MgCdSiS4 (I-4); GW (G₀W₀@r2SCAN); calculated bandgap: 4.63 eV